r2SCAN+rVV10 run on wurtzite-phase Al0.75Y0.25N (0001) layer between two grounded Co (0001) contacts, thickness: 8 cation planes, alloy ordering: zigzag chains of the minority cation, electrodes: hcp Co strained to the film, model: abrupt, single-domain (remark: not checked against measurements) finished: principal strain ε_min of the electrode constrained to the film lattice (negative if compressive) = -1.4 %, principal strain ε_max of the electrode constrained to the film lattice (negative if compressive) = 2.5 %